DFT results

At the r2SCAN meta-GGA level, BaGa₂As₂O₇ (R32, #155) shows an electron density of states mass of 5.6 m_e, an effective density of conduction states at 300 K of 3.3e+20 per cm³, a distance to the next conduction band of 0.65 eV, a hole mass of 4.7 m_e, a hole density of states mass of 6.4 m_e and an effective density of valence states at 300 K of 4e+20 per cm³.

At the r2SCAN meta-GGA level, Li₁₀N₃I (P-6m2, #187) shows an electron density of states mass of 0.42 m_e, an effective density of conduction states at 300 K of 6.8e+18 per cm³, a distance to the next conduction band of 2.16 eV, a hole mass of 1.9 m_e, a hole density of states mass of 2.8 m_e and an effective density of valence states at 300 K of 1.2e+20 per cm³.

According to r2SCAN meta-GGA, Rb₂BaCr₂O₈ (R-3m, #166) has an electron density of states mass of 7.6 m_e, an effective density of conduction states at 300 K of 5.3e+20 per cm³, a distance to the next conduction band of 0.11 eV, a hole mass of 4.5 m_e, a hole density of states mass of 5.8 m_e and an effective density of valence states at 300 K of 3.5e+20 per cm³.

At the r2SCAN+rVV10 level, C₁₀H₁₃ClN₂O₄ (P2₁, #4) shows an electron density of states mass of 8.0 m_e, an effective density of conduction states at 300 K of 5.6e+20 per cm³, a distance to the next conduction band of 0.02 eV, a hole mass of 7.2 m_e, a hole density of states mass of 6.5 m_e and an effective density of valence states at 300 K of 4.2e+20 per cm³.

At the r2SCAN meta-GGA level, MgNb₃O₈ (Cm, #8) shows an electron density of states mass of 7.7 m_e, an effective density of conduction states at 300 K of 5.4e+20 per cm³, a distance to the next conduction band of its spin of 0.14 eV, a hole mass of 1.1 m_e, a hole density of states mass of 4.3 m_e and an effective density of valence states at 300 K of 2.2e+20 per cm³.

According to r2SCAN meta-GGA, RbNaMgP₂O₇ (Cmc2₁, #36) has an electron density of states mass of 0.56 m_e, an effective density of conduction states at 300 K of 1.1e+19 per cm³, a distance to the next conduction band of 1.40 eV, a hole mass of 4.0 m_e, a hole density of states mass of 11 m_e and an effective density of valence states at 300 K of 9.6e+20 per cm³.

According to r2SCAN meta-GGA, InWO4F (C2/m) has an electron density of states mass of 3.8 m_e, an effective density of conduction states at 300 K of 1.8e+20 per cm³, a distance to the next conduction band of 0.38 eV, a hole mass of 5.3 m_e, a hole density of states mass of 8.2 m_e and an effective density of valence states at 300 K of 5.9e+20 per cm³.

At the r2SCAN meta-GGA level, Ba₂Sc₂O₅ (P4/mmm, #123) shows an electron density of states mass of 0.74 m_e, an effective density of conduction states at 300 K of 1.6e+19 per cm³, a distance to the next conduction band of 2.98 eV, a hole mass of 1.5 m_e, a hole density of states mass of 2.7 m_e and an effective density of valence states at 300 K of 1.1e+20 per cm³.

According to r2SCAN+rVV10, K5CuSb2 (R-3m) has an electron density of states mass of 0.23 m_e, an effective density of conduction states at 300 K of 2.7e+18 per cm³, a distance to the next conduction band of 1.37 eV, a hole mass of 3.1 m_e, a hole density of states mass of 6.5 m_e and an effective density of valence states at 300 K of 4.2e+20 per cm³.

According to r2SCAN+rVV10, Tl₃Sr₂PaSe₆ (C2/m, #12) has an electron density of states mass of 18 m_e, an effective density of conduction states at 300 K of 1.9e+21 per cm³, a distance to the next conduction band of 0.06 eV, a hole mass of 0.60 m_e, a hole density of states mass of 0.62 m_e and an effective density of valence states at 300 K of 1.2e+19 per cm³.

According to r2SCAN meta-GGA, CaGa₂SiN₄ (I-42m, #121) has an electron density of states mass of 0.24 m_e, an effective density of conduction states at 300 K of 3e+18 per cm³, a distance to the next conduction band of 1.25 eV, a hole mass of 1.1 m_e, a hole density of states mass of 1.7 m_e and an effective density of valence states at 300 K of 5.7e+19 per cm³.

According to r2SCAN+U, CrSb(PO4)2 (P21/m) has an electron density of states mass of 13 m_e, an effective density of conduction states at 300 K of 1.2e+21 per cm³, a distance to the next conduction band of its spin of 0.00 eV, a hole mass of 4.3 m_e, a hole density of states mass of 6.4 m_e and an effective density of valence states at 300 K of 4e+20 per cm³.

According to r2SCAN meta-GGA, magnesium metatitanate perovskite (Pnma, #62) has an electron density of states mass of 1.6 m_e, an effective density of conduction states at 300 K of 5e+19 per cm³, a distance to the next conduction band of 0.00 eV, a hole mass of 1.0 m_e, a hole density of states mass of 1.3 m_e and an effective density of valence states at 300 K of 3.9e+19 per cm³.

At the r2SCAN+rVV10 level, tetraborane(10) (P2₁/c, #14) shows an electron density of states mass of 1.2 m_e, an effective density of conduction states at 300 K of 3.5e+19 per cm³, a distance to the next conduction band of 0.19 eV, a hole mass of 5.1 m_e, a hole density of states mass of 6.1 m_e and an effective density of valence states at 300 K of 3.7e+20 per cm³.

According to r2SCAN+rVV10, C₁₇H₁₅NO₂S (P-1, #2) has an electron density of states mass of 4.6 m_e, an effective density of conduction states at 300 K of 2.5e+20 per cm³, a distance to the next conduction band of 0.15 eV, a hole mass of 8.2 m_e, a hole density of states mass of 6.3 m_e and an effective density of valence states at 300 K of 4e+20 per cm³.

According to r2SCAN+rVV10, C7H7BrN2O (P-1) has an electron density of states mass of 3.2 m_e, an effective density of conduction states at 300 K of 1.4e+20 per cm³, a distance to the next conduction band of 0.36 eV, a hole mass of 8.3 m_e, a hole density of states mass of 8.5 m_e and an effective density of valence states at 300 K of 6.2e+20 per cm³.